First-principles data

Q: What does r²SCAN+rVV10 give for Co2Mn3SiO10(OH)2 (P2/m, no. 10)?
A: The bulk elastic modulus is 234 GPa.